Computed values

1. monoclinic HfO2 in P21/c, interstitial C, in the lowest form on its migration path: PBEsol (remark: a rival form or path lies close; not checked against measurements) lowest principal value of the elastic dipole (positive if it expands the crystal) (charge -2, Fermi level at the valence band top) 6.7 eV, middle principal value of the elastic dipole (positive if it expands the crystal) (charge -2, Fermi level at the valence band top) 13.6 eV, highest principal value of the elastic dipole (positive if it expands the crystal) (charge -2, Fermi level at the valence band top) 21.1 eV
2. bare Mo(110), Si atom (in C3H9Si; bonded to 3 C, and to 3 Mo of the surface) of the adsorbed product of the step SiMe3(NMe2) → SiMe3* + NMe2*, coverage 0.89 per nm²: r2SCAN+rVV10 (remark: the product may have lower forms) shortest bond length Si-C 1.90 Å, longest bond length Si-C 1.92 Å, shortest bond length Si-Mo (to the surface) 2.63 Å, longest bond length Si-Mo (to the surface) 2.77 Å, height above the adsorbate-free surface's top heavy atom 2.2 Å
3. amorphous indium gallium oxide with an atomic In:Ga ratio of 1:1, O atom (bonded to 2 In and 1 Ga at 1.82 to 2.16 Å), non-defective cell, melt-quench realization 2: r²SCAN (remark: such values missed their lab check; a learned potential made the glass) quadrupole coupling C_Q of ¹⁷O 5.12 MHz, field-gradient asymmetry η 0.36
4. α-quartz SiO2 in P3221, Ir on Si's site, net spin 1 μB at charge +2 and 0 μB at charge +1: HSE06 (remark: such values missed their lab check) relaxation energy (charge +2, from the geometry of charge +1) 1.04 eV, Huang Rhys factor (charge +2, from the geometry of charge +1) 37, effective phonon energy (charge +2, along the +2/+1 configuration coordinate) 21 meV, relaxation energy (charge +1, from the geometry of charge +2) 1.17 eV, Huang Rhys factor (charge +1, from the geometry of charge +2) 35, effective phonon energy (charge +1, along the +2/+1 configuration coordinate) 26 meV